With r2SCAN + transition-state theory, we obtain for interstitial H in amorphous In-Sn-Zn oxide (In:Sn:Zn = 4:1:1) (150-atom sample no. 4) (remark: a learned potential made the glass; the activation energy is too high, to judge by measurements on In-Ga-Zn oxides) an activation energy of the defect's diffusivity (charge +1, 100 to 400 °C) of 1.18 eV and a log10 of the diffusivity's Arrhenius prefactor in cm²/s (charge +1, 100 to 400 °C) of -1.0.
With transition-state theory on ωB97M-V//r2SCAN+rVV10, we obtain for the reaction GaCl3(g) → GaCl2* + Cl* (dissociative adsorption; GaCl2 goes to the P atom and Cl to the In atom) at two bonded surface atoms (bare In and bare P) on clean InP(111)A-2×2 (1.80 nm² cell) (remark: r2SCAN+rVV10 missed its lab check on barriers) a log10 of the rate constant of crossing the barrier in s⁻¹ (from the adsorbed state, 400 °C) of 11.0, a log10 of the rate constant of crossing the barrier in s⁻¹ (from the adsorbed state, 550 °C) of 11.3 and a log10 of the rate constant of crossing the barrier in s⁻¹ (from the adsorbed state, 700 °C) of 11.4.
Calculations on the band of the symmetric Sn-F stretch of F bonded to two Sn (6 modes per cell) on fluorinated rutile SnO2(110), with 4.7 terminal F and 4.7 bridging F per nm² (supercell cross-section 1.3 nm²) with GGA-PBEsol (remark: not checked against measurements; rough, from few k-points) yield an infrared intensity (per cell, summed over both in-plane directions) of 0.1 km/mol.
Calculations on gaseous BeCl2 in the saturated vapor over solid BeCl2 (framework structure, space group I41/acd, 16 formula units per primitive cell) with PBE0-D4//rev-vdW-DF2 (remark: the same calculation in rev-vdW-DF2 missed its lab check on differences between like compounds; melting and decomposition are ignored) yield a mole fraction (at the temperature where the vapor pressure is 1 Torr) of 0.61.
Calculations on a Zn atom (bonded to 4 O; 3.98 Å from the defect) at an O vacancy with one H 2.9 Å away (charge -1; as H on metal; the missing O was bonded to 3 In and 1 Zn; the metals nearest to the vacant site are In at 1.9 Å, In at 2.1 Å, Zn at 2.2 Å, In at 2.2 Å and In at 3.6 Å) in amorphous In-Ga-Zn oxide (In:Ga:Zn = 4:1:1) with r²SCAN (remark: such values missed their lab check; a learned potential made the glass; it may ionize in a larger cell; metals trap two of the electrons, and in HSE06 such forms are almost never as stable as charge +1) yield a quadrupole coupling C_Q of ⁶⁷Zn of -15.7 MHz and a field-gradient asymmetry η of 0.56.
Calculations on a substitutional Cr impurity at the Ga site in CuAu-I ordered GaInAs$_2$ (space group P$\bar{4}$m2) (total magnetic moment 3 μB for q = 0 and 4 μB for q = -1) with HSE yield a mass-weighted displacement ΔQ between the charge states (0/-1) of 2.97 amu^½ Å and a largest displacement of an atom between the charge states (0/-1) of 0.13 Å.
Calculations on the Ta-Ca pair (Ta$_\text{Hf}$–Ca$_\text{Hf}$) in monoclinic HfO$_2$ (space group P2$_1$/c) (charge -1, atom: Ta with 7 O at 1.90 to 2.24 Å, part of the defect) with r2SCAN ΔSCF (remark: such values missed their lab check, which had only other elements; the frozen core may make Ta's shifts 10 to 20% too large) yield a core-level Ta 4f binding-energy shift (relative to Ta on Hf's site at charge +1) of -0.60 eV, an initial-state part of the Ta 4f shift (relative to Ta on Hf's site at charge +1) of -0.62 eV and a final-state (screening) part of the Ta 4f shift (relative to Ta on Hf's site at charge +1) of 0.02 eV.
Calculations on an O atom (neighbours Ga at 1.88 Å (which has 5 O), Ga at 1.89 Å (4 O), In at 2.09 Å (6 O), Zn at 2.27 Å (5 O)) in a-InGaZnO (In:Ga:Zn = 2:3:1) (undefected host, quenched structure no. 8, broadening width 1 eV, energies corrected to reproduce the experimental peak in ZnO) with LAK with a full core hole on r2SCAN geometries (remark: such values missed their lab check; a learned potential made the glass) yield an onset of the O K-edge absorption (where the cross-section reaches 0.25 Mb) of 532.47 eV, a centroid of the O K-edge absorption (over 528 to 548 eV) of 538.97 eV, a peak energy of the O K-edge absorption (1st of 3 peaks) of 534.8 eV, a peak energy of the O K-edge absorption (2nd of 3 peaks) of 539.0 eV and a peak energy of the O K-edge absorption (3rd of 3 peaks) of 543.9 eV.